Computed values

Q: What does PW91 give for the (110) surface of TaNbC2 in P4/mmm (6.6 Å film) (remark: doubtful: it includes the strain energy of another functional's geometry)?
A: The surface energy is 1.6 J/m².